Calculations on Ta substituting for Zr in HfZrN (Pmn21) (1 in 8) with PBEsol yield a density of states within about 0.4 eV of the Fermi level of 0.446 states/eV per atom.
With TPSS, we obtain for a neutral H interstitial in MgHfB4 (Pmmm) (24-atom cell) a density of states within about 0.4 eV of the Fermi level of 0.185 states/eV per atom.
With r2SCAN, we obtain for the neutral carbon interstitial (C<sub>i</sub>) in ordered Hf<sub>0.75</sub>Zr<sub>0.25</sub>N (#47) (periodic cell with 32 atoms) a density of states within about 0.4 eV of the Fermi level of 0.269 states/eV per atom.
Calculations on L10 NiPd (P4/mmm) with r2SCAN yield a density of states within about 0.4 eV of the Fermi level of 1.163 states/eV per atom, a spin polarisation near the Fermi level of -73.58 % and a largest spin moment on one atom of 0.977 μB.